{"formula": "LaRh6Se8", "sg": "R-3", "case": "N substituting for Se (3-fold site), 1 in 16", "xc": "HSE12", "D(E) averaged from about 0.4 eV below to about 0.4 eV above E_F [states/eV per atom]": 0.306}
{"formula": "Hf12ZrAl3", "sg": "P4/mmm", "xc": "GGA-PBEsol", "D(E) averaged from about 0.4 eV below to about 0.4 eV above E_F [states/eV per atom]": 0.980}
{"formula": "La6AsP2Te3", "sg": "P-1", "xc": "HSE06 hybrid DFT", "D(E) averaged from about 0.4 eV below to about 0.4 eV above E_F [states/eV per atom]": 0.340}
{"formula": "ordered Ga0.5Al0.5As", "sg": "Cm", "case": "neutral vacant Al site, 40-site supercell", "xc": "HSE06 hybrid DFT", "D(E) averaged from about 0.4 eV below to about 0.4 eV above E_F [states/eV per atom]": 0.343}
{"formula": "MgTi5N6", "sg": "C2/m", "case": "Ti-site Zr (site 3 of 3), 1 out of 15", "xc": "HSEsol", "D(E) averaged from about 0.4 eV below to about 0.4 eV above E_F [states/eV per atom]": 0.239}
{"formula": "Hf3TiSe6Te2", "sg": "P2/m", "case": "S substituting for Te, 1 in 4", "xc": "r2SCAN+D3(BJ)", "remark": "doubtful: the cells may differ in a second way, such as a distortion that only some of them made, so their differences needn't come from the stated change", "D(E) averaged from about 0.4 eV below to about 0.4 eV above E_F [states/eV per atom]": 0.209}
{"formula": "ZrNi3Ge2", "sg": "P63/mmc", "xc": "GGA-PBEsol", "D(E) averaged from about 0.4 eV below to about 0.4 eV above E_F [states/eV per atom]": 0.637, "G_H [GPa]": 51.27, "modulus of elasticity (Hill average) [GPa]": 140.2, "C11 [GPa]": 268.4, "C12 [GPa]": 198.8, "C13 [GPa]": 109.4}
{"formula": "CaCu11Si", "sg": "P-1", "case": "neutral vacant Cu site (next to 1 Ca, 12 Cu and 1 Si), 26-site supercell", "xc": "r2SCAN meta-GGA", "D(E) averaged from about 0.4 eV below to about 0.4 eV above E_F [states/eV per atom]": 0.312}
{"formula": "Zr4Co7Ge6", "sg": "Im-3m", "case": "neutral Zr vacancy, 34-atom cell", "xc": "GGA-PBEsol", "D(E) averaged from about 0.4 eV below to about 0.4 eV above E_F [states/eV per atom]": 0.585}
{"formula": "Au3Zn7Cu", "sg": "Cm", "xc": "BLYP", "D(E) averaged from about 0.4 eV below to about 0.4 eV above E_F [states/eV per atom]": 0.218}
{"formula": "fluorite-type PtSn2", "sg": "Fm-3m", "case": "Ir substituting for Pt, 1 in 8", "xc": "vdW-DF-C09", "remark": "doubtful", "D(E) averaged from about 0.4 eV below to about 0.4 eV above E_F [states/eV per atom]": 0.323}
{"formula": "Zr2Fe3Ge", "sg": "P63/mmc", "case": "neutral Zr-on-Fe antisite, 36-atom cell", "xc": "GGA-PBEsol", "D(E) averaged from about 0.4 eV below to about 0.4 eV above E_F [states/eV per atom]": 0.730, "spin polarisation near the Fermi level [%]": -8.56, "total magnetic moment per cell [μB]": 20.65, "maximum site-projected spin moment [μB]": 1.641}
{"formula": "TiRuSi", "sg": "P-62m", "xc": "SG4", "remark": "doubtful: the average over energy may be far from the value at the Fermi level itself, and can even change the other way", "D(E) averaged from about 0.4 eV below to about 0.4 eV above E_F [states/eV per atom]": 0.713}
{"formula": "BaGaP2O8", "sg": "C2/m", "xc": "TASK", "remark": "doubtful: the average over energy may be far from the value at the Fermi level itself, and can even change the other way", "D(E) averaged from about 0.4 eV below to about 0.4 eV above E_F [states/eV per atom]": 0.699}
{"formula": "Ti5V7", "sg": "P-3m1", "xc": "SG4", "D(E) averaged from about 0.4 eV below to about 0.4 eV above E_F [states/eV per atom]": 1.966}
{"formula": "Ti6VSb2", "sg": "P-62m", "xc": "HSE06 hybrid DFT", "D(E) averaged from about 0.4 eV below to about 0.4 eV above E_F [states/eV per atom]": 0.678}
{"formula": "Ni5Sn7", "sg": "I4mm", "case": "In substituting for Sn (site 3 of 3), 1 in 21", "xc": "DFT-LDA", "D(E) averaged from about 0.4 eV below to about 0.4 eV above E_F [states/eV per atom]": 0.437}
{"formula": "HfZrTaSi6", "sg": "P2", "xc": "HSE06 hybrid DFT", "D(E) averaged from about 0.4 eV below to about 0.4 eV above E_F [states/eV per atom]": 0.218}
{"formula": "Zr6C3N2", "sg": "C2/m", "case": "neutral vacant N site, 33-site supercell", "xc": "OFR2", "D(E) averaged from about 0.4 eV below to about 0.4 eV above E_F [states/eV per atom]": 0.311}
{"formula": "Ta2CrS6", "sg": "P-31m", "xc": "rev-vdW-DF2", "D(E) averaged from about 0.4 eV below to about 0.4 eV above E_F [states/eV per atom]": 0.335, "spin polarisation near the Fermi level [%]": -37.77, "maximum site-projected spin moment [μB]": 2.249, "mixing energy relative to TaS2 and CrS2 in the P-3m1 structure [meV/atom]": -46.34}
{"formula": "HfPt2NiSi4", "sg": "Pm", "case": "Pt-site Au (9-fold site), 1 out of 8", "xc": "GGA-PBEsol", "D(E) averaged from about 0.4 eV below to about 0.4 eV above E_F [states/eV per atom]": 0.356}
{"formula": "ordered Ta0.5Nb0.5Sn2", "sg": "I4/mcm", "xc": "PBEsol+SOC", "D(E) averaged from about 0.4 eV below to about 0.4 eV above E_F [states/eV per atom]": 0.594}
{"formula": "ZrCu9In2", "sg": "R-3m", "case": "neutral vacant Cu site (site 2 of 3), 36-site supercell", "xc": "WC", "D(E) averaged from about 0.4 eV below to about 0.4 eV above E_F [states/eV per atom]": 0.472}
{"formula": "Sc5Sn3", "sg": "P63/mcm", "case": "Sn-site Ge, 1 out of 12", "xc": "r2SCAN meta-GGA", "D(E) averaged from about 0.4 eV below to about 0.4 eV above E_F [states/eV per atom]": 0.660}
{"formula": "ScTiCu4Al2", "sg": "P4/mmm", "case": "neutral vacant Cu site, 32-site supercell", "xc": "HSE06 hybrid DFT", "D(E) averaged from about 0.4 eV below to about 0.4 eV above E_F [states/eV per atom]": 0.262}
{"formula": "L12 PtNi3", "xc": "MS1", "D(E) averaged from about 0.4 eV below to about 0.4 eV above E_F [states/eV per atom]": 1.011, "spin polarisation near the Fermi level [%]": -67.91, "maximum site-projected spin moment [μB]": 0.949}
{"formula": "ScZr4Se8", "sg": "R-3m", "case": "neutral Ar interstitial defect, 26-site supercell", "xc": "EV93", "D(E) averaged from about 0.4 eV below to about 0.4 eV above E_F [states/eV per atom]": 0.422}
{"formula": "MgAg6Bi", "sg": "P-6m2", "case": "neutral vacant Ag site (site 2 of 2), 24-site supercell", "xc": "vdW-DF-cx", "D(E) averaged from about 0.4 eV below to about 0.4 eV above E_F [states/eV per atom]": 0.334}
{"formula": "CaAu5Ga", "sg": "I-4m2", "xc": "HSE06 hybrid DFT", "D(E) averaged from about 0.4 eV below to about 0.4 eV above E_F [states/eV per atom]": 0.263}
{"formula": "Ca2BiS", "sg": "R-3m", "case": "S-site P, 1 out of 7", "xc": "HSE03", "D(E) averaged from about 0.4 eV below to about 0.4 eV above E_F [states/eV per atom]": 0.094}
{"formula": "half-Heusler MgNiSb", "case": "Mg-site Cd, 6.25% Cd-doped", "xc": "DFT-LDA", "D(E) averaged from about 0.4 eV below to about 0.4 eV above E_F [states/eV per atom]": 0.489}
{"formula": "Nb4Sn3", "sg": "I4/mmm", "xc": "vdW-DF3-opt2", "D(E) averaged from about 0.4 eV below to about 0.4 eV above E_F [states/eV per atom]": 0.591}